Pd2NiAu in P4/mmm, (110) surface, 5.9 Å film | PBEsol | surface energy 1.81 J/m2
Nb3Rh in Pm-3n, substitutional manganese impurity at the niobium site, 1-in-24 replacement | r²SCAN | substitution energy 0.41 eV
Ge2Mg2Y in I4/mmm, substitutional lanthanum impurity at the yttrium site, 1-in-5 replacement | optB88-vdW | density of states within about 0.4 eV of the Fermi level 0.389 states/eV per atom
N4Ta2Y in Cmcm | OFR2 | density of states within about 0.4 eV of the Fermi level 0.164 states/eV per atom
lithium monoarsenide (LiAs) in P2_1/c, (100) face, 10.2-Å-thick slab | PET-MAD-S 1.6 (machine-learned potential) | surface energy 0.23 J/m2
Au3InSn in Pmmn | r²SCAN | lattice constant a 3.908 Å | lattice constant b 5.595 Å | lattice constant c 9.769 Å | density 12.82 g/cm³ | mean distance to the nearest neighbour 2.793 Å | shortest distance between two atoms 2.775 Å
Mn2Ni3Si in P6_3/mmc, substitutional germanium impurity at the silicon site, 1-in-6 replacement | HSE06 | density of states within about 0.4 eV of the Fermi level 0.322 states/eV per atom | spin polarisation near the Fermi level 4.14 % | net spin moment of the cell 56.49 μB | largest spin moment on one atom 4.246 μB
Al3As4In2P in R3m, substitutional gallium impurity at the indium site (site 2 of 2), 1-in-8 replacement | PBEsol | substitution energy -0.39 eV
O8Ti3Zn2 in C2/m, neutral lithium in an interstitial position, 26 atoms per supercell | r²SCAN+D3(BJ) | net spin moment of the cell 1 μB | largest spin moment on one atom 0.175 μB
Ir2Sn in Pnma | LDA | density of states within about 0.4 eV of the Fermi level 0.567 states/eV per atom
Hf3Ti2NbO10 in Cm, neutral Hf vacancy (site 1 of 3), 48-atom cell | PBEsol | density of states within about 0.4 eV of the Fermi level 0.353 states/eV per atom | spin polarisation near the Fermi level 48.53 % | net spin moment of the cell 4.937 μB | largest spin moment on one atom 0.574 μB
scheelite-type calcium molybdate in I4_1/a, (001) face, 5.7-Å-thick slab | r²SCAN | electron affinity 3.63 eV
ordered Zn0.75Cd0.25S in Pm | r²SCAN | volume 20.9 Å³/atom
Mo3Al2C in P4132, Tl substituting for Al, 1 in 8 | PBEsol | density of states within about 0.4 eV of the Fermi level 0.654 states/eV per atom
Fe4PtPd3 in Cmmm, neutral Pd vacancy (site 1 of 3), 32-atom cell | r²SCAN+rVV10 | density of states within about 0.4 eV of the Fermi level 0.659 states/eV per atom | spin polarisation near the Fermi level -61.28 % | net spin moment of the cell 56.17 μB | largest spin moment on one atom 3.305 μB
Sr8Bi3SbO2 in Amm2 | M06-SX (remark: doubtful: a reported test of magnetic order or of stability may not show what is said of it) | calculated band gap 1.50 eV
IrPdSnZn in I-4m2, neutral antisite zinc on the iridium sublattice, 32 atoms per supercell | r²SCAN | density of states within about 0.4 eV of the Fermi level 0.396 states/eV per atom
RbMgCl3 in Pm-3m, Sb substituting for Mg, 1 in 7 | PBEsol | substitution energy 5.56 eV
In3S6Sc in P2_1/m, (010) face, 5.7-Å-thick slab | vdW-DF2 | calculated band gap 1.01 eV
Pb3STe3Zn in Amm2 | HSE06 | calculated band gap 1.17 eV
Ge3Si5Sn4 in Pmm2, neutral missing germanium atom (site 2 of 3), 24 atoms per supercell | HSE06 | density of states within about 0.4 eV of the Fermi level 0.176 states/eV per atom
AlGa2N4Y in Pmm2, neutral antisite aluminum on the yttrium sublattice, 32-atom supercell, referenced to the pure elements | SOGGA (remark: doubtful: it includes the strain energy of another functional's geometry) | formation energy 0.11 eV
Y2O2BrI in P4mm | MACE-MPA-0+D3(BJ) (machine-learned potential) (remark: doubtful: it relaxed to a cell whose proportions differ from the given one's by over 8%) | lowest optical phonon at the zone centre (negative if imaginary) 71.78 cm⁻¹
HgMgTe4Zn2 in P3m1, (11-20) face, 11.0-Å-thick slab | LDA (remark: doubtful: it includes the strain energy of another functional's geometry) | surface energy 0.30 J/m2